First-principles data

Within r²SCAN, ScFe4Al(111) surface [F-43m, no. 216] (terminated by half a plane of Fe, with Sc beneath) is found to have a work function Φ of 3.11 eV.
U2RhIn8(100) surface [P4/mmm, no. 123] (terminated by 5 In, with U2RhIn3 beneath) was studied in r²SCAN, where its work function Φ equals 4.27 eV.
Within r²SCAN, the (100) surface of CaLaCuAl7 [P4mm] (ending in CaAl4 over LaCuAl3) is found to have a work function Φ of 3.91 eV.
La5Sn3O(001) surface [I4/mcm, no. 140] (LaSn2-terminated, with 2 La beneath) was studied in r²SCAN, where its work function Φ equals 3.44 eV.
Within r²SCAN, the (11-20) surface of Zr6PtSb2 [P-62m] (ending in 2 Zr over PtSb2) is found to have a work function Φ of 3.23 eV.
The (10-11) surface of ErHg3 [P63/mmc] (ending in 2 Hg over ErHg) was studied in r²SCAN, where its work function Φ equals 4.10 eV.
The (100) surface of Ba3BiO [Pm-3m] (ending in Ba2O over BaBi) was studied in r²SCAN+rVV10, where its work function Φ equals 2.80 eV.
Within r²SCAN, the (0001) surface of Nb5N6 [P63/mcm] (ending in half a plane of Nb over 3 N) is found to have a work function Φ of 3.32 eV.
Within r²SCAN, LaPtSn3(001) surface [Cmmm, no. 65] (terminated by half a plane of LaSn, with PtSn2 beneath) is found to have a work function Φ of 3.62 eV.
Within r²SCAN, the (10-11) surface of Y7Rh3 [P63mc] (ending in Rh over 2 Y) is found to have a work function Φ of 3.14 eV.
Within r²SCAN, Zr2CO(10-14) surface [R-3m, no. 166] (Zr2CO-terminated, with Zr2CO beneath) is found to have a work function Φ of 2.15 eV.
Within r²SCAN, TiRuO4(110) surface [Cmmm, no. 65] (O-terminated, with Ti beneath) is found to have a work function Φ of 6.10 eV.
B11 TiCu(100) surface (TiCu-terminated, with TiCu beneath) was studied in r²SCAN, where its work function Φ equals 3.54 eV.
Zr6InSn(0001) surface [P-6m2, no. 187] (Zr3Sn-terminated, with Zr3In beneath) was studied in r²SCAN, where its work function Φ equals 4.10 eV.
BaRu2Ge2(001) surface [Fddd, no. 70] (terminated by half a plane of Ru, with BaGe2 beneath) was studied in r²SCAN, where its work function Φ equals 3.30 eV.
Within r²SCAN, Li2AgGe(10-11) surface [R-3m, no. 166] (Li-terminated, with Ag and Ag beneath) is found to have a work function Φ of 3.19 eV.